Calculations on interstitial H in a-InGaZnO4 cooled at a rate of 270 K ps⁻¹ (per-site values, averaged) with HSE06 (relaxed in HSE06) + transition-state theory with r²SCAN prefactors (remark: a learned potential made the glass; not checked against measurements) yield a log10 proton-transfer rate constant (s⁻¹) at 100 °C, O–H···O → O···H–O, lowest-barrier hop, q = +1 of 5.0, a log10 proton-transfer rate constant (s⁻¹) at 250 °C, O–H···O → O···H–O, lowest-barrier hop, q = +1 of 7.3 and a log10 proton-transfer rate constant (s⁻¹) at 400 °C, O–H···O → O···H–O, lowest-barrier hop, q = +1 of 8.5.

With HSE06 (relaxed in HSE06) + transition-state theory with r²SCAN prefactors, we obtain for an H-occupied O vacancy in amorphous In-Zn oxide with In:Zn = 1:3 (per-site values, averaged) (remark: a learned potential made the glass; not checked against measurements; in r2SCAN it would probably ionise first at some sites) a log10 of the rate in Hz at 100 °C for the lowest-barrier hop that takes H off a metal and into a hydroxyl, charge +1 of -2.2, a log10 of the rate in Hz at 250 °C for the lowest-barrier hop that takes H off a metal and into a hydroxyl, charge +1 of 2.2 and a log10 of the rate in Hz at 400 °C for the lowest-barrier hop that takes H off a metal and into a hydroxyl, charge +1 of 4.7.

With HISS + transition-state theory with r²SCAN prefactors, we obtain for a V_O filled by two H in amorphous In-Zn-O, In:Zn = 1:5 (per-site values, averaged) (remark: a learned potential made the glass; not checked against measurements; a larger cell would probably lower r2SCAN's barrier at most sites) a decimal logarithm of the per-second rate of the lowest-barrier step from two metal-bonded H to one metal-bonded H plus a hydroxyl group at 100 °C, charge 0 of -4.6, a decimal logarithm of the per-second rate of the lowest-barrier step from two metal-bonded H to one metal-bonded H plus a hydroxyl group at 250 °C, charge 0 of 0.5 and a decimal logarithm of the per-second rate of the lowest-barrier step from two metal-bonded H to one metal-bonded H plus a hydroxyl group at 400 °C, charge 0 of 3.4.

Calculations on a V_O filled by two H in amorphous Ga-Zn-O, Ga:Zn = 2:1 (per-site values, averaged) with HSE06 + transition-state theory with r²SCAN prefactors (remark: a learned potential made the glass; not checked against measurements) yield a common logarithm of the lowest-barrier rate per second for two H on metal sites combining into H2, q = 0, 100 °C of -5.0, a common logarithm of the lowest-barrier rate per second for two H on metal sites combining into H2, q = 0, 250 °C of 0.2 and a common logarithm of the lowest-barrier rate per second for two H on metal sites combining into H2, q = 0, 400 °C of 3.1.

With HISS + transition-state theory with r²SCAN prefactors, we obtain for an O vacancy holding two H in amorphous In-Ga-Zn oxide (In:Ga:Zn = 5:1:6) (mean over sites) (remark: a learned potential made the glass; not checked against measurements) a log10(k/s⁻¹) of the lowest-barrier metal-to-metal H hop at 100 °C, q = 0 of 3.5, a log10(k/s⁻¹) of the lowest-barrier metal-to-metal H hop at 250 °C, q = 0 of 6.2 and a log10(k/s⁻¹) of the lowest-barrier metal-to-metal H hop at 400 °C, q = 0 of 7.7.

With HISS + transition-state theory with r²SCAN prefactors, we obtain for H_i defect in amorphous Ga-Zn oxide, cation ratio Ga:Zn = 1:5 (per-site values, averaged) (remark: a learned potential made the glass; not checked against measurements) a log10(k/s⁻¹) of the lowest-barrier metal-to-metal H hop at 100 °C, q = -1 of 1.3, a log10(k/s⁻¹) of the lowest-barrier metal-to-metal H hop at 250 °C, q = -1 of 4.7 and a log10(k/s⁻¹) of the lowest-barrier metal-to-metal H hop at 400 °C, q = -1 of 6.6.

With HISS + transition-state theory with r²SCAN prefactors, we obtain for H interstitial in amorphous In-Ga-Zn-O (In:Ga:Zn = 1:3:2) (per-site values, averaged) (remark: a learned potential made the glass; not checked against measurements) a log10 proton-transfer rate constant (s⁻¹) at 100 °C, O–H···O → O···H–O, lowest-barrier hop, q = +1 of 4.0, a log10 proton-transfer rate constant (s⁻¹) at 250 °C, O–H···O → O···H–O, lowest-barrier hop, q = +1 of 6.5 and a log10 proton-transfer rate constant (s⁻¹) at 400 °C, O–H···O → O···H–O, lowest-barrier hop, q = +1 of 7.9.

With HSE06 + transition-state theory with r²SCAN prefactors, we obtain for amorphous Ga2O3 containing one interstitial H2 molecule (sites beside voids, averaged) (remark: a learned potential made the glass; not checked against measurements) a lg of the lowest-barrier H2 hop rate in s⁻¹ at 100 °C and charge 0 of -7.5, a lg of the lowest-barrier H2 hop rate in s⁻¹ at 250 °C and charge 0 of -2.0 and a lg of the lowest-barrier H2 hop rate in s⁻¹ at 400 °C and charge 0 of 1.1.